Rh2O3 (space group No. 60) by DFT-r2SCAN => mean atomic volume 10.1 Å^3/atom
Ni6FeGe (space group No. 123), V_{Ni} (q = 0) (next to 4 Fe and 8 Ni), 32-site supercell, all Δμ = 0 relative to the elemental phases by DFT-r2SCAN => formation enthalpy 1.96 eV
ordered In0.25Al0.75P0.5Sb0.5 (space group No. 156), (11-20) facet, slab thickness = 10.4 Å by DFT-HSE06 => IP 5.34 eV
NiCaBa3 (space group No. 166), Cu_{Ni}, substituted fraction x = 1/7 by TM => average DOS within approximately ±0.4 eV of the Fermi level 0.952 states/eV per atom
RuAl6Si2 (space group P-62m), (10-10) surface, 11.7 Å film by DFT-r2SCAN => γ_surf 0.80 J/m2
RhIr3CaSr (space group No. 160) by DFT-r2SCAN => ΔHf -0.41 eV atom⁻¹
Pd6CuGa (space group P4/mmm) by MS-PBEl => average DOS within approximately ±0.4 eV of the Fermi level 0.890 states/eV per atom
Sc8CN3S3 (space group No. 166), N_{i} (q = 0), 30-atom supercell by r2SCAN+D3(BJ) => average DOS within approximately ±0.4 eV of the Fermi level 0.283 states/eV per atom